DFT results

crystal & space group & system & theory & remark & result \\
\hline
cubic ZrBaO$_3$ & - & substitutional gadolinium impurity at the barium site ($\mathrm{Gd_{Ba}}$), doped with 25% gadolinium & PBEsol & doubtful & net magnetic moment of the simulation cell (spin only) 6.6 μB; largest on-site spin moment 6.676 μB \\
La2BiSbTe2 & P-4m2 & W substituting for Bi, 1 in 4 & r2SCAN+rVV10 & doubtful: the moment doesn't fit the electron count, so bands are partly filled on this k-mesh & net magnetic moment of the simulation cell (spin only) 4.555 μB; largest on-site spin moment 2.862 μB \\
Cs2NaUCl6 & Fm-3m & Se substituting for Cl, 16.7% Se & r2SCAN & - & net magnetic moment of the simulation cell (spin only) 2 μB; largest on-site spin moment 1.943 μB \\
Cu3Au-type Pt$_3$V & - & substitutional magnesium impurity at the platinum site ($\mathrm{Mg_{Pt}}$), doped with 4.17% magnesium & PBEsol & doubtful: the k-mesh, or the interpolation on it, may be too coarse & net magnetic moment of the simulation cell (spin only) 11.47 μB \\